Computed values

compound	functional	remark	thermochemical threshold energy at 0 K [eV]
gas-phase dissociative ionization e⁻ + Zn(NHtBu)2 → Zn(NHtBu) + NHtBu⁺ (rearranged) + 2 e⁻	B2GP-PLYP-D3(BJ)//ωB97X-D3(BJ)	not checked against measurements	8.35